Relaxed structures from a DFT study of Be on Si's site next to Mg on Si's site in SiC (P63mc)

They can include metastable forms and reference structures, such as a clean host or a free molecule. Learned potentials proposed many of the starting structures, and made any amorphous part.

A periodic cell (BeC200MgSi198, charge -2), relaxed in DD-r2SCAN (15.1% exact exchange):
400
Lattice="15.3472 0 0 -7.6736 13.291 0 0 0 20.0951" pbc="T T T"
Si -0.001 0 -0.002
Si 6.138 0.001 -0.001
Si 12.277 0 -0.002
Si -1.536 2.658 0
Si 1.534 2.659 0
Si 4.604 2.659 0
Si 7.672 2.66 0
Si 10.742 2.659 0
Si -3.07 5.315 0.001
Si -0.001 5.316 0.001
Si 3.069 5.317 0.001
Si 6.138 5.317 0
Si 9.206 5.317 0.001
Si -4.605 7.974 -0.001
Si -1.535 7.974 -0.001
Si 1.535 7.974 -0.001
Si 4.603 7.974 -0.001
Si 7.673 7.974 -0.002
Si 6.138 10.632 -0.001
C 0.001 -0.001 1.881
C 3.071 -0.001 1.879
C 6.138 0 1.882
C 9.205 0 1.878
C 12.276 0 1.88
C -1.535 2.657 1.882
C 1.534 2.657 1.883
C 4.604 2.658 1.882
C 7.671 2.659 1.882
C 10.741 2.658 1.882
C -3.069 5.315 1.884
C -0.001 5.315 1.885
C 3.069 5.316 1.884
C 6.138 5.316 1.884
C 9.207 5.316 1.884
C -4.604 7.974 1.882
C -1.535 7.975 1.881
C 1.534 7.974 1.882
C 4.604 7.974 1.883
C 7.673 7.973 1.882
C -6.137 10.631 1.879
C -3.069 10.632 1.881
C -0.001 10.632 1.881
C 3.068 10.631 1.88
C 6.139 10.631 1.881
Si -0.002 1.772 2.514
Si 3.07 1.771 2.511
Si 6.138 1.772 2.514
Si 9.206 1.771 2.512
Si 12.277 1.773 2.513
Si -1.536 4.426 2.518
Si 1.534 4.429 2.515
Si 4.603 4.43 2.515
Si 7.673 4.43 2.515
Si 10.742 4.43 2.515
Si -3.069 7.088 2.512
Si -0.001 7.088 2.513
Si 3.069 7.088 2.514
Si 6.139 7.088 2.514
Si 9.209 7.087 2.514
Si -4.603 9.745 2.511
Si -1.534 9.746 2.513
Si 1.533 9.746 2.511
Si 4.603 9.746 2.511
Si 7.675 9.745 2.51
Si -6.137 12.403 2.508
Si -3.069 12.404 2.512
Si -0.001 12.405 2.513
Si 3.066 12.404 2.507
Si 6.138 12.404 2.508
C -0.002 1.77 4.4
C 3.072 1.769 4.396
C 6.137 1.771 4.4
C 9.203 1.77 4.394
C 12.276 1.772 4.396
C -1.535 4.424 4.406
C 1.535 4.429 4.4
C 4.603 4.43 4.403
C 7.673 4.43 4.403
C 10.741 4.429 4.398
C -3.068 7.089 4.396
C 0 7.089 4.398
C 3.069 7.088 4.403
C 6.139 7.089 4.402
C 9.209 7.087 4.402
C -4.601 9.744 4.398
C -1.534 9.746 4.4
C 1.533 9.745 4.398
C 4.604 9.747 4.398
C 7.677 9.744 4.396
C -6.134 12.4 4.391
C -3.069 12.403 4.4
C -0.002 12.404 4.399
C 3.062 12.402 4.388
C 6.138 12.404 4.391
Si 6.139 -0.001 5.026
Si 9.206 0.001 5.028
Si 12.268 -0.001 5.009
Si 1.536 2.653 5.023
Si 4.603 2.656 5.026
Si 7.673 2.656 5.027
Si 10.738 2.654 5.026
Si 13.809 2.65 5.046
Si -3.07 5.316 5.026
Si -0.002 5.315 5.026
Si 3.067 5.314 5.029
Si 6.139 5.315 5.028
Si 9.21 5.314 5.029
Si -4.601 7.972 5.025
Si -1.534 7.973 5.026
Si 1.533 7.974 5.026
Si 4.604 7.976 5.026
Si 7.676 7.974 5.025
Si -6.134 10.631 5.02
Si -3.068 10.631 5.024
Si 0 10.633 5.026
Si 3.066 10.635 5.018
Si 6.143 10.633 5.015
Si -7.669 13.286 5.012
Si -4.603 13.289 5.023
C 6.137 -0.001 6.906
C 9.205 0 6.903
C 1.542 2.649 6.891
C 13.806 2.646 6.938
C 4.604 2.657 6.905
C 7.669 2.657 6.906
C 10.73 2.65 6.887
C -3.069 5.323 6.891
C -0.001 5.319 6.894
C 3.068 5.315 6.91
C 6.137 5.318 6.909
C 9.208 5.316 6.909
C -4.602 7.974 6.905
C -1.533 7.974 6.907
C 1.537 7.977 6.907
C 4.605 7.978 6.907
C 7.676 7.975 6.906
C -6.131 10.627 6.901
C -3.066 10.631 6.906
C 0.002 10.633 6.907
C 3.067 10.635 6.896
C 6.149 10.632 6.891
C -7.662 13.276 6.879
C -4.603 13.288 6.905
C 4.583 13.283 6.871
Si 13.801 0.832 7.517
Si 1.529 0.885 7.531
Si 4.602 0.886 7.538
Si 7.674 0.886 7.543
Si 3.066 3.539 7.543
Si 6.137 3.542 7.54
Si 9.208 3.538 7.547
Si -1.537 6.193 7.537
Si 1.529 6.202 7.542
Si 4.601 6.204 7.539
Si 7.675 6.202 7.539
Si 10.747 6.2 7.544
Si -3.067 8.858 7.538
Si 0.001 8.861 7.538
Si 3.071 8.871 7.536
Si 6.141 8.865 7.535
Si 9.214 8.859 7.536
Si -4.6 11.518 7.536
Si -1.533 11.52 7.537
Si 1.537 11.528 7.538
Si 4.612 11.528 7.508
Si 7.683 11.515 7.529
Si 10.742 0.889 7.571
Si 0.018 3.545 7.554
Si 12.243 3.55 7.557
C 13.751 0.534 9.343
C 1.529 0.883 9.422
C 4.599 0.886 9.427
C 7.656 0.888 9.429
C 10.71 0.907 9.42
C 3.097 3.542 9.43
C 6.13 3.549 9.427
C 0.142 3.61 9.364
C 9.16 3.553 9.431
C 12.098 3.632 9.357
C -1.538 6.199 9.424
C 1.546 6.233 9.429
C 4.602 6.213 9.427
C 7.667 6.21 9.427
C 10.727 6.234 9.43
C -3.066 8.863 9.427
C 0 8.868 9.427
C 3.081 8.892 9.426
C 6.146 8.862 9.425
C 9.212 8.863 9.425
C 4.64 11.435 9.367
C -4.594 11.518 9.426
C -1.533 11.521 9.426
C 1.531 11.534 9.426
C 7.707 11.487 9.419
Si 3.063 0.003 10.046
Si 6.136 0.004 10.047
Si 9.229 0.031 10.043
Mg 13.761 2.619 10.034
Si 1.534 2.675 10.038
Si 4.608 2.661 10.048
Si 7.659 2.662 10.047
Si 10.722 2.661 10.03
Si 0.005 5.298 10.037
Si 3.066 5.318 10.044
Si 6.135 5.321 10.046
Si 9.206 5.317 10.044
Si 12.255 5.3 10.033
Si -4.605 7.98 10.049
Si -1.533 7.965 10.044
Si 1.54 7.993 10.049
Si 4.607 7.987 10.046
Si 7.679 7.977 10.047
Si -6.119 10.624 10.05
Si -3.062 10.633 10.047
Si 0.004 10.641 10.047
Si 6.166 10.644 10.054
Si 3.067 10.684 10.062
Si 7.676 13.258 10.058
Be 12.209 0.209 10.165
C 0.001 -0.001 11.939
C 3.067 0 11.933
C 6.135 0.001 11.934
C 9.202 0.007 11.936
C 1.533 2.657 11.934
C 4.603 2.659 11.935
C 7.666 2.661 11.936
C 10.736 2.663 11.936
C -0.003 5.314 11.932
C 3.067 5.319 11.932
C 6.136 5.321 11.932
C 9.206 5.321 11.934
C 12.276 5.315 11.932
C -4.603 7.978 11.935
C -1.534 7.975 11.931
C 1.535 7.983 11.934
C 4.604 7.983 11.931
C 7.674 7.98 11.933
C -6.133 10.633 11.935
C -3.068 10.634 11.933
C 0 10.637 11.932
C 3.069 10.649 11.937
C 6.142 10.643 11.932
C 12.265 0.012 11.968
C 13.807 2.646 12.113
Si 6.107 12.436 12.545
Si -0.021 1.782 12.577
Si 3.061 1.777 12.557
Si 6.137 1.775 12.56
Si 9.214 1.779 12.556
Si 12.283 1.763 12.579
Si -1.539 4.402 12.57
Si 1.526 4.426 12.555
Si 4.6 4.432 12.556
Si 7.674 4.432 12.556
Si 10.747 4.423 12.555
Si -3.068 7.078 12.555
Si 0 7.081 12.554
Si 3.068 7.092 12.555
Si 6.138 7.094 12.556
Si 9.21 7.089 12.557
Si -4.602 9.747 12.562
Si -1.532 9.746 12.557
Si 1.539 9.757 12.559
Si 4.605 9.761 12.553
Si 7.672 9.756 12.559
Si -6.147 12.41 12.562
Si -3.071 12.408 12.558
Si 0.005 12.413 12.556
Si 3.09 12.438 12.554
C 3.069 7.091 14.449
C 6.138 7.092 14.449
C 4.604 9.752 14.449
C 0.018 1.762 14.481
C 3.071 1.773 14.453
C 6.137 1.773 14.454
C 9.202 1.775 14.456
C 12.256 1.771 14.491
C 1.533 4.43 14.454
C 4.603 4.432 14.451
C 7.671 4.433 14.451
C 10.742 4.433 14.456
C -1.536 4.451 14.476
C -3.071 7.092 14.452
C 0.002 7.092 14.45
C 9.207 7.091 14.451
C -4.604 9.748 14.453
C -1.535 9.748 14.45
C 1.534 9.749 14.451
C 7.673 9.749 14.451
C -6.137 12.403 14.455
C -3.071 12.406 14.452
C -0.004 12.407 14.452
C 3.059 12.404 14.461
C 6.141 12.408 14.458
Si -0.001 0 15.077
Si 3.067 0.001 15.069
Si 6.138 0.001 15.068
Si 9.208 0.002 15.069
Si 12.271 0.004 15.071
Si 1.534 2.655 15.077
Si 4.602 2.659 15.069
Si 7.674 2.659 15.069
Si 10.74 2.658 15.079
Si 13.808 2.658 15.055
Si -3.069 5.319 15.075
Si -0.004 5.319 15.074
Si 3.065 5.317 15.067
Si 6.138 5.318 15.067
Si 9.21 5.316 15.068
Si -4.603 7.975 15.068
Si -1.535 7.974 15.066
Si 1.533 7.977 15.066
Si 4.603 7.98 15.066
Si 7.673 7.978 15.067
Si -6.139 10.635 15.069
Si -3.069 10.634 15.068
Si 0 10.636 15.067
Si 3.067 10.641 15.068
Si 6.138 10.644 15.067
C 3.069 0.001 16.957
C 6.137 0.001 16.956
C 9.205 0.002 16.959
C -1.534 2.66 16.958
C 1.538 2.661 16.964
C 4.603 2.661 16.957
C 7.671 2.661 16.957
C 10.736 2.663 16.968
C 0.003 5.319 16.963
C 3.069 5.318 16.956
C 6.137 5.319 16.955
C 9.206 5.319 16.957
C 12.274 5.319 16.963
C -4.605 7.975 16.956
C -1.535 7.975 16.955
C 1.535 7.975 16.955
C 4.603 7.976 16.954
C 7.672 7.976 16.955
C -6.14 10.633 16.957
C -3.07 10.633 16.955
C -0.001 10.634 16.955
C 3.069 10.632 16.958
C 6.138 10.632 16.957
C 4.602 13.288 16.965
C 7.674 13.288 16.965
Si 1.533 0.887 17.584
Si 4.603 0.888 17.582
Si 7.672 0.888 17.582
Si 10.743 0.888 17.584
Si 13.81 0.888 17.582
Si -0.003 3.544 17.583
Si 3.069 3.546 17.585
Si 6.137 3.546 17.582
Si 9.206 3.546 17.587
Si 12.278 3.544 17.583
Si -1.536 6.202 17.584
Si 1.534 6.203 17.584
Si 4.603 6.204 17.581
Si 7.672 6.204 17.582
Si 10.741 6.202 17.585
Si -3.07 8.86 17.581
Si 0 8.861 17.581
Si 3.069 8.862 17.581
Si 6.138 8.862 17.581
Si 9.208 8.861 17.581
Si -4.605 11.52 17.581
Si -1.535 11.52 17.581
Si 1.535 11.521 17.581
Si 4.604 11.52 17.584
Si 7.672 11.519 17.585
C 1.535 0.886 19.475
C 4.604 0.887 19.473
C 7.671 0.888 19.474
C 10.741 0.886 19.475
C 13.812 0.886 19.475
C 0 3.545 19.476
C 3.07 3.546 19.477
C 6.137 3.546 19.474
C 9.205 3.546 19.477
C 12.277 3.545 19.476
C -1.535 6.203 19.476
C 1.535 6.203 19.476
C 4.603 6.203 19.473
C 7.672 6.203 19.474
C 10.741 6.203 19.477
C -3.07 8.861 19.473
C 0 8.861 19.473
C 3.069 8.86 19.473
C 6.138 8.86 19.473
C 9.207 8.86 19.473
C -4.604 11.519 19.472
C -1.535 11.519 19.473
C 1.534 11.519 19.473
C 4.604 11.517 19.476
C 7.673 11.517 19.476
Si 3.069 0 20.093
Si 9.207 0.001 20.092
Si -6.139 10.632 20.093
Si -3.07 10.633 20.093
Si 0 10.633 20.093
Si 3.069 10.632 20.093

A periodic cell (BeC200MgSi198, net moment 2 μB), relaxed in r2SCAN:
400
Lattice="15.3893 0 0 -7.6947 13.3275 0 0 0 20.1545" pbc="T T T"
Si -1.54 2.666 -0.001
Si 1.537 2.666 -0.002
Si 4.615 2.664 -0.002
Si 10.772 2.665 -0.001
Si -3.078 5.331 0
Si -0.001 5.331 0
Si 3.077 5.33 0
Si -1.539 7.996 0
Si 1.538 7.995 0
Si 4.616 7.995 -0.002
Si 0 10.66 -0.002
C 3.069 0.003 1.876
C 12.313 0.001 1.883
C 15.386 0.001 1.885
C -1.541 2.666 1.889
C 1.536 2.666 1.888
C 4.615 2.664 1.888
C 7.693 2.664 1.888
C 10.772 2.665 1.888
C -3.078 5.331 1.889
C -0.001 5.331 1.89
C 3.077 5.329 1.89
C 6.153 5.33 1.886
C 9.235 5.331 1.886
C -4.617 7.995 1.885
C -1.539 7.997 1.888
C 1.539 7.995 1.888
C 4.617 7.994 1.887
C 7.694 7.995 1.887
C -3.079 10.657 1.878
C 0 10.66 1.885
C 3.078 10.657 1.882
C 6.155 10.661 1.886
C 9.231 10.662 1.883
C -1.541 13.325 1.882
C 1.538 13.325 1.886
Si -0.002 1.777 2.518
Si 3.074 1.777 2.516
Si 6.153 1.772 2.517
Si 9.234 1.775 2.515
Si 12.311 1.777 2.518
Si -1.54 4.443 2.52
Si 1.537 4.443 2.52
Si 4.616 4.44 2.519
Si 7.694 4.444 2.51
Si 10.773 4.442 2.519
Si -3.077 7.109 2.519
Si 0 7.109 2.521
Si 3.077 7.107 2.52
Si 6.156 7.107 2.517
Si 9.234 7.108 2.517
Si -4.619 9.773 2.509
Si -1.537 9.774 2.52
Si 1.538 9.771 2.521
Si 4.617 9.771 2.515
Si 7.694 9.772 2.516
Si -6.161 12.439 2.511
Si -3.09 12.437 2.491
Si -0.002 12.433 2.518
Si 3.082 12.434 2.504
Si 6.155 12.438 2.515
C -0.004 1.778 4.415
C 3.073 1.777 4.413
C 6.151 1.766 4.415
C 9.234 1.774 4.412
C 12.31 1.776 4.415
C -1.54 4.444 4.416
C 1.537 4.444 4.416
C 4.617 4.437 4.417
C 10.773 4.442 4.416
C 7.695 4.45 4.401
C -3.077 7.11 4.415
C -0.001 7.111 4.416
C 3.079 7.105 4.415
C 6.157 7.106 4.413
C 9.236 7.11 4.414
C -4.625 9.771 4.403
C -1.539 9.779 4.414
C 1.539 9.772 4.411
C 4.62 9.768 4.411
C 7.694 9.772 4.412
C -6.168 12.438 4.407
C -3.114 12.43 4.369
C -0.005 12.434 4.412
C 3.093 12.426 4.393
C 6.155 12.437 4.41
Si 15.383 0.001 5.035
Si -1.541 2.668 5.039
Si 1.535 2.668 5.038
Si 4.615 2.658 5.041
Si 7.691 2.662 5.027
Si 10.771 2.664 5.039
Si -3.077 5.334 5.039
Si -0.001 5.335 5.04
Si 3.078 5.329 5.04
Si 6.155 5.329 5.037
Si 9.235 5.332 5.036
Si -4.612 8.002 5.035
Si -1.538 8.005 5.041
Si 1.54 7.999 5.043
Si 4.617 7.993 5.037
Si 7.696 7.995 5.038
Si -6.157 10.663 5.035
Si -3.076 10.673 5.02
Si 3.077 10.653 5.034
Si 6.155 10.66 5.036
Si -4.633 13.326 5.028
Si -1.569 13.294 5.013
Si 1.545 13.315 5.011
Si 4.618 13.325 5.034
Si -0.002 10.662 5.079
C -1.817 13.106 6.839
C 3.02 0.004 6.917
C 15.379 0.001 6.925
C -1.54 2.671 6.929
C 1.53 2.673 6.929
C 4.611 2.656 6.932
C 10.775 2.667 6.931
C 7.69 2.808 6.879
C -3.074 5.337 6.929
C -0.001 5.336 6.929
C 3.078 5.326 6.93
C 6.15 5.344 6.927
C 9.244 5.352 6.926
C -4.608 8.018 6.925
C -1.531 8.004 6.929
C 1.544 7.985 6.931
C 4.623 7.994 6.926
C 7.698 7.998 6.927
C 0.018 10.645 6.933
C 3.105 10.642 6.922
C -3.165 10.663 6.876
C 6.159 10.659 6.926
C 9.222 10.665 6.925
C 1.723 13.213 6.856
C 4.641 13.324 6.924
Mg 7.623 0.766 7.556
Si 1.512 0.902 7.562
Si 4.571 0.864 7.561
Si 10.795 0.889 7.563
Si 13.854 0.897 7.562
Si -0.004 3.563 7.56
Si 3.073 3.551 7.562
Si 6.144 3.556 7.565
Si 9.238 3.559 7.563
Si 12.313 3.561 7.561
Si -1.535 6.23 7.56
Si 1.539 6.219 7.56
Si 4.61 6.219 7.563
Si 7.696 6.223 7.56
Si 10.788 6.233 7.564
Si -3.041 8.913 7.571
Si 0.007 8.91 7.558
Si 3.077 8.87 7.561
Si 6.158 8.884 7.56
Si 9.237 8.893 7.56
Si 1.525 11.502 7.563
Si 4.622 11.548 7.561
Si -4.626 11.572 7.565
Be -1.393 11.568 7.649
Si 7.69 11.555 7.561
C 1.532 0.893 9.456
C 4.607 0.886 9.456
C 10.778 0.889 9.458
C 13.85 0.892 9.456
C -0.002 3.557 9.456
C 3.076 3.553 9.457
C 6.152 3.557 9.459
C 9.235 3.559 9.459
C 12.311 3.557 9.456
C -1.538 6.223 9.456
C 1.54 6.219 9.456
C 4.616 6.22 9.456
C 7.695 6.221 9.455
C 10.776 6.226 9.456
C -3.072 8.891 9.456
C 0.005 8.884 9.458
C 3.081 8.882 9.456
C 6.157 8.885 9.455
C 9.235 8.888 9.454
C -1.534 11.542 9.477
C 1.544 11.543 9.46
C -4.618 11.555 9.455
C 4.619 11.55 9.456
C 7.694 11.553 9.456
C 7.69 0.886 9.688
Si -0.002 0.001 10.081
Si 3.071 -0.001 10.08
Si -1.539 2.669 10.08
Si 1.536 2.668 10.08
Si 4.614 2.661 10.08
Si 7.693 2.689 10.098
Si 10.774 2.668 10.081
Si -3.075 5.336 10.079
Si 0 5.335 10.079
Si 3.076 5.331 10.08
Si 6.155 5.335 10.08
Si 9.236 5.338 10.079
Si -4.61 8.006 10.076
Si -1.532 8.004 10.077
Si 1.536 7.999 10.079
Si 4.617 7.997 10.079
Si 7.697 7.999 10.078
Si -6.152 10.666 10.078
Si -3.052 10.679 10.064
Si -0.022 10.669 10.073
Si 3.079 10.658 10.08
Si 6.157 10.662 10.079
Si -1.572 13.278 10.081
Si 1.563 13.307 10.095
Si 4.621 13.326 10.081
C -0.001 0.001 11.969
C 3.074 0.001 11.969
C 6.15 0.002 11.993
C 12.314 0 11.97
C -1.539 2.667 11.968
C 1.538 2.667 11.969
C 4.616 2.666 11.969
C 7.695 2.679 11.993
C 10.773 2.667 11.969
C -3.077 5.333 11.968
C 0 5.333 11.968
C 3.079 5.331 11.969
C 6.156 5.334 11.969
C 9.235 5.335 11.969
C -4.615 7.999 11.966
C -1.538 7.998 11.968
C 1.541 7.996 11.969
C 4.618 7.996 11.968
C 7.696 7.998 11.967
C -6.156 10.663 11.968
C -3.084 10.661 11.969
C 0.007 10.659 11.975
C 3.082 10.659 11.97
C 6.157 10.662 11.968
C 1.548 13.323 11.991
Si 0 1.778 12.598
Si 3.077 1.777 12.599
Si 6.153 1.779 12.604
Si 9.236 1.779 12.604
Si 12.313 1.777 12.599
Si -1.538 4.445 12.598
Si 1.538 4.444 12.598
Si 4.617 4.443 12.599
Si 10.774 4.445 12.599
Si 7.696 4.455 12.607
Si -3.076 7.112 12.597
Si 0 7.111 12.598
Si 3.078 7.108 12.598
Si 6.156 7.111 12.599
Si 9.237 7.112 12.597
Si -4.615 9.776 12.597
Si -1.539 9.778 12.596
Si 1.539 9.773 12.6
Si 4.618 9.772 12.599
Si 7.696 9.775 12.597
Si -6.157 12.439 12.598
Si -3.086 12.432 12.603
Si -0.001 12.432 12.601
Si 3.088 12.432 12.607
Si 6.158 12.439 12.599
C 0 1.778 14.494
C 3.077 1.778 14.494
C 6.155 1.78 14.5
C 9.234 1.778 14.498
C 12.312 1.777 14.494
C -1.539 4.443 14.493
C 1.539 4.443 14.494
C 4.617 4.443 14.494
C 7.695 4.447 14.5
C 10.773 4.443 14.494
C -3.078 7.109 14.493
C 0 7.109 14.494
C 3.079 7.108 14.494
C 6.156 7.109 14.494
C 9.234 7.109 14.493
C -4.618 9.773 14.494
C -1.539 9.774 14.495
C 1.542 9.772 14.497
C 4.618 9.773 14.494
C 7.695 9.774 14.493
C -6.157 12.439 14.494
C -3.08 12.439 14.499
C 0 12.439 14.498
C 3.081 12.437 14.5
C 6.156 12.439 14.494
Si 0 0 15.116
Si 3.076 0.001 15.117
Si 6.155 0 15.117
Si 9.234 -0.001 15.118
Si 12.313 0 15.118
Si -1.539 2.667 15.116
Si 1.538 2.667 15.116
Si 4.616 2.667 15.118
Si 7.695 2.668 15.118
Si 10.774 2.667 15.118
Si -3.077 5.333 15.116
Si 0 5.332 15.116
Si 3.078 5.332 15.116
Si 6.155 5.333 15.118
Si 9.235 5.334 15.118
Si -4.616 7.998 15.116
Si -1.539 7.997 15.115
Si 1.54 7.996 15.117
Si 4.617 7.996 15.116
Si 7.695 7.997 15.116
Si -6.156 10.662 15.116
Si -3.078 10.66 15.116
Si 0.001 10.66 15.116
Si 3.079 10.659 15.119
Si 6.156 10.662 15.116
C -0.001 0 17.004
C 3.076 0.001 17.005
C 6.155 0 17.005
C 9.234 0 17.006
C 12.312 0 17.006
C -1.539 2.666 17.005
C 1.538 2.667 17.005
C 4.616 2.666 17.006
C 7.695 2.666 17.007
C 10.773 2.666 17.006
C -3.078 5.331 17.005
C 0 5.331 17.005
C 3.077 5.331 17.006
C 6.155 5.331 17.007
C 9.234 5.332 17.007
C -4.617 7.996 17.005
C -1.539 7.996 17.005
C 1.539 7.995 17.006
C 4.617 7.996 17.005
C 7.695 7.996 17.005
C -6.157 10.662 17.004
C -3.078 10.662 17.005
C 0 10.661 17.005
C 3.078 10.661 17.007
C 6.156 10.662 17.005
Si 1.537 0.89 17.633
Si 4.616 0.889 17.634
Si 7.694 0.888 17.634
Si 10.772 0.889 17.635
Si 13.85 0.89 17.634
Si -0.001 3.555 17.635
Si 3.077 3.554 17.636
Si 6.155 3.554 17.636
Si 9.234 3.554 17.636
Si 12.312 3.555 17.636
Si -1.539 6.22 17.636
Si 1.538 6.219 17.636
Si 4.616 6.219 17.636
Si 7.694 6.22 17.635
Si 10.773 6.22 17.635
Si -3.078 8.884 17.633
Si 0 8.884 17.635
Si 3.078 8.884 17.635
Si 6.156 8.885 17.635
Si 9.234 8.885 17.634
Si -1.539 11.55 17.633
Si 1.539 11.55 17.635
Si -4.618 11.55 17.633
Si 4.617 11.55 17.635
Si 7.694 11.551 17.634
C 1.536 0.89 19.527
C 4.616 0.888 19.528
C 7.694 0.888 19.529
C 10.772 0.889 19.53
C 13.85 0.89 19.529
C -0.001 3.555 19.531
C 3.077 3.554 19.531
C 6.155 3.553 19.531
C 9.233 3.554 19.531
C 12.311 3.554 19.531
C -1.539 6.219 19.531
C 1.538 6.218 19.531
C 4.616 6.219 19.531
C 7.694 6.219 19.531
C 10.773 6.219 19.53
C -3.078 8.883 19.528
C 0 8.884 19.53
C 3.078 8.883 19.53
C 6.155 8.884 19.53
C 9.233 8.884 19.529
C -1.539 11.549 19.528
C 1.539 11.55 19.529
C -4.618 11.55 19.527
C 4.617 11.55 19.529
C 7.693 11.551 19.529
Si 3.073 0.001 20.145
Si 6.155 -0.001 20.149
Si 12.312 0.001 20.15
Si -6.157 10.662 20.149
Si -3.078 10.659 20.146
Si -0.002 0.001 20.15
Si 9.233 -0.001 20.152
Si 7.694 2.664 20.152
Si 6.154 5.33 20.152
Si 9.234 5.331 20.152
Si -4.617 7.996 20.151
Si 7.694 7.996 20.152
Si 3.077 10.66 20.15
Si 6.155 10.662 20.151
